{"formula": "CeNi₄Tl", "sg": "No. 216", "xc": "r2SCAN", "remark": "the magnetic order is undecided", "highest magnetic moment on any atom [μB]": 0.17, "μ0M [T]": 0.06, "abs((N_↑ − N_↓)/(N_↑ + N_↓)) at EF [%]": 4, "ferromagnetic stabilization energy relative to the lowest competing magnetic order [meV per magnetic atom]": 1}
{"formula": "Pd₂MnPb", "sg": "No. 225", "xc": "r2SCAN", "net magnetic moment μ [μB/atom]": 1.1}
{"formula": "Mg₅Ni₂Fe₅O₇", "sg": "No. 123", "xc": "a learned potential, on a structure that the potential relaxed and DFT didn't", "MLIP-relaxed volume (no DFT relaxation) [Å³ per atom]": 9.90, "MLIP formation energy (MLIP-relaxed structure, no DFT relaxation) [eV atom⁻¹]": -1.895, "ΔE_MLIP vs. competing phases (MLIP-relaxed, not DFT-relaxed) [meV per atom]": 80}
{"formula": "anti-Ruddlesden–Popper Ca₄As₂O", "sg": "No. 139", "case": "gap: HSE06, wavelength: 589, thickness: 500", "xc": "an independent-particle absorption spectrum (r²SCAN, shifted to HSE06's gap)", "calculated offset of the absorption edge above Eg [eV]": 0.26, "refractive index at a wavelength of 589 nm": 2.97, "birefringence at 589 nm": 0.259}
{"formula": "manganese(II) oxide", "sg": "No. 119", "xc": "PBE", "crystal density [g/cm3]": 4.65, "energy relative to competing phases [meV per atom]": 24, "atomisation energy per atom [eV atom⁻¹]": 4.90, "DOS at EF [per eV per atom]": 0.04, "experiment": "MnO (manganosite, Fm-3m): density 5.4 g/cm³; MnO (rock-salt, Fm-3m): cohesive energy 4.75 eV per atom"}
{"formula": "Gd₂Ni₂Al", "sg": "No. 71", "xc": "r2SCAN", "calculated band gap [eV]": 0.0}
{"formula": "Tl₂Cu₂SnS₄", "sg": "No. 72", "xc": "r2SCAN", "formation energy per atom [eV atom⁻¹]": -0.4}
{"formula": "Li2NiCoO4", "sg": "P2/m", "xc": "r2SCAN", "atomic volume [Å³ per atom]": 8}
{"formula": "RbCuS", "sg": "No. 194", "xc": "r2SCAN", "mass fraction released as S in the first step [%]": 5.9}
{"formula": "MnOsO₄", "sg": "No. 109", "xc": "r²SCAN+U", "formation energy per atom [eV atom⁻¹]": -1.6}
{"formula": "Mg(BrO3)2", "sg": "P-3", "xc": "r2SCAN", "crystal density [g/cm3]": 3.64, "energy relative to competing phases [meV per atom]": 173, "atomisation energy per atom [eV atom⁻¹]": 2.88}
{"formula": "Ba2SrWO6", "sg": "P21/c", "xc": "r2SCAN", "crystal density [g/cm3]": 6.73, "energy relative to competing phases [meV per atom]": -37, "atomisation energy per atom [eV atom⁻¹]": 6.08}
{"formula": "Na₂CuO₂", "sg": "No. 71", "case": "double counting: following, kelvin: 600", "xc": "PBEsol+DMFT at 600 K, paramagnetic", "max. long-lived local moment mz (DMFT, PM phase) [μB]": 0.8, "largest unscreened (instantaneous) local moment along one axis within DMFT [μB]": 0.94}
{"formula": "chalcopyrite BeSnP₂", "xc": "HSE06", "calculated band gap [eV]": 1.6}
{"formula": "LaZnSbO", "sg": "No. 129", "xc": "HSE06", "calculated band gap [eV]": 0.6}
{"formula": "Ta7GeTe2", "sg": "Pmma", "xc": "PBE", "crystal density [g/cm3]": 12.85, "energy relative to competing phases [meV per atom]": 164, "atomisation energy per atom [eV atom⁻¹]": 6.63, "DOS at EF [per eV per atom]": 0.68}